We ran PBE0@PBE on a (010) slab of monoclinic KO₃Cl [P2₁/m, monoclinic] (11.2 Å thick) and found that its electron affinity is 0.57 eV.
When a (112̄0) slab of rhombohedral AgLiCl₂ [R3m, rhombohedral] (6.0 Å thick) is calculated with vdW-DF-cx, the electron affinity is 3.54 eV.
We ran PBEsol+D3 on a (0001) slab of akimotoite (magnesium metasilicate) (18.3 Å thick) and found that its electron affinity is 0.77 eV.
We ran r²SCAN on a (001)-oriented film of SiO₂ (silicon dioxide) (≈9-Å-thick layer) and found that its electron affinity is 3.88 eV.